- amorphous SiO2 with 4.1 OH/nm², band of the O-H stretch of weakly hydrogen-bonded OH bonded to Hf and Si (one mode per cell) at the reacting site before the step (O)2HfCl2* + H2O → (O)2HfCl(OH)* + HCl (earlier: HfCl4 binds at O-H and loses Cl as HCl, then the grafted group loses Cl as HCl to another O-H), 1.5 nm² cell: HSE06-D3(BJ) (remark: one small patch, and a learned potential made the glass) average length of the stretching bonds 0.967 Å